* a parallel bilayer of InSe in AbbA AbbA stacking, at -2% biaxial strain, sites lettered from the bottom, anions in capitals: HSE06-D3(BJ) on r²SCAN+rVV10 geometries (remark: not checked against measurements; sensitive to the layer spacing, which this method didn't relax) energy relative to AbbA BccB stacking 126.65 meV per unit cell
* parallel bilayer of GaSe in AbbA AbbA stacking, stacking notation starts at the bottom, capitals mark anions: optB86b-vdW (remark: not checked against measurements; sensitive to the choice of valence shells) energy relative to AbbA BccB stacking 70.53 meV per unit cell, interlayer spacing between the facing atomic planes 3.865 Å
* bilayer of GaSe-type In2SSe (Se-In-In-S from the bottom) on InSe midway between AbbA BccB and AbbA CaaC stacking, sites labeled bottom to top, uppercase for anions and lowercase for cations, strained to the same lattice parameter: rev-vdW-DF2 (remark: not checked against measurements; sensitive to the choice of valence shells) energy relative to AbbA BccB stacking 18.43 meV per unit cell, interlayer spacing between the facing atomic planes 3.162 Å
* parallel bilayer of GaSe-type AlTe on InSe in AbbA CaaC stacking, sites labeled bottom to top, uppercase for anions and lowercase for cations, strained to the same lattice parameter: HSE06-D3(BJ) on r²SCAN+rVV10 geometries (remark: not checked against measurements; sensitive to the layer spacing, which this method didn't relax) energy relative to AbbA BccB stacking 2.34 meV per unit cell